When MgCd3SSe3 (Cm) is calculated with TASK, the calculated lowest direct band-gap energy E_dir is 2.628 eV.
We ran mBEEF on triclinic CdGe2O5 (P-1) and found that its calculated max. energy gap near E_F is 2.425 eV and its calculated electronic gap between occupied and empty levels is 2.425 eV.
When tetragonal BiGaInSn5 (P4/mmm) is calculated with GGA-PBEsol (remark: doubtful: the cell and its end members may not have kept one structure), the mixing enthalpy with respect to P4/mmm In6GaBi and P4/mmm Sn6GaBi is 7.272 meV atom⁻¹.
When monoclinic Br4Cs2InK (P2/m) is calculated with HSE03, the calculated max. energy gap near E_F is 3.453 eV and the calculated electronic gap between occupied and empty levels is 3.453 eV.
We ran HSE06 hybrid DFT on a tetragonal Mg3Rh4W(100) slab (I4/mmm) (film thickness 8.7 Å) and found that its calculated energy gap is 0.00 eV.
When neutral antisite Se on the S sublattice in tetragonal ordered CdS0.5Se0.5 (I-42d) (supercell size: 40 atoms) is calculated with HSE12, the calculated max. energy gap near E_F is 2.094 eV and the calculated electronic gap between occupied and empty levels is 2.094 eV.
We ran sX-LDA on rhombohedral AtBaBiSr (R3m) and found that its electron band mass is 0.15 m₀.
We ran HISS on a monoclinic BaClN3(010) slab (P2_1/m) (film thickness 8.9 Å) and found that its IP is 6.89 eV.